Computed values

Within PBE, the (100) Zr<sub>2</sub>Zn surface [No. 139] (8.2 Å thick) is found to have a γ<sub>surf</sub> of 1.65 J/m2. Within PBE+D3, the (001) GeSiO<sub>4</sub> surface [No. 4] (14.1 Å thick) is found to have an ionization potential of 8.02 eV. Within LDA, the (11-20) surface of VBC [P-6m2] (5.5 Å film) is found to have an electronic density of states near the Fermi level (within about 0.2 eV) of 0.572 states/eV per atom. Within r²SCAN+D3(BJ), the (100) zirconium titanate surface [No. 51] (7.8 Å thick) is found to have an electron affinity (EA) of 4.11 eV. the (100) AgCuSn surface [No. 139] (6.2 Å thick) was studied in LDA, where its theoretical electronic band gap equals 0.00 eV. A two-dimensional (2D) nanosheet of TiSnS<sub>4</sub> [No. 12] (3-layer slab) was studied in PBE+D3(BJ) (remark: doubtful), where its electronic density of states near the Fermi level (within about 0.2 eV) equals 0.157 states/eV per atom. the (10-10) wurtzite gallium(III) antimonide surface (7.6 Å thick) was studied in PBEsol (remark: doubtful: it includes the strain energy of another functional's geometry), where its γ<sub>surf</sub> equals 0.47 J/m2. stannous iodide [No. 166] was studied in rVV10, where its bulk elastic modulus equals 17 GPa. the (110) titanium orthosilicate surface [No. 44] (4.9 Å thick) was studied in PBEsol, where its theoretical electronic band gap equals 0.60 eV. Within PBE, the (100) SnPb<sub>3</sub>Se<sub>2</sub>Te<sub>2</sub> surface [No. 12] (14.4 Å thick) (remark: doubtful: it includes the strain energy of another functional's geometry) is found to have a γ<sub>surf</sub> of 0.25 J/m2. The Se<sub>i</sub>[0] defect in In<sub>3</sub>GaTeSe<sub>3</sub> [No. 156] (32-site supercell, all Δμ = 0 relative to the elemental phases) was studied in PBEsol+D3(BJ) (remark: doubtful: it includes the strain energy of another functional's geometry), where its formation energy E<sub>f</sub> equals 1.24 eV. The Vac<sub>W</sub>[0] defect in a sheet of NbWS<sub>3</sub>Se (36-atom host supercell) was studied in PBE, where its separation of the outermost nuclei along the surface normal equals 3.593 Å, its mean outward relaxation of the nearest neighbours around the defect equals 0.052 Å and its largest displacement magnitude among host-lattice atoms equals 0.426 Å.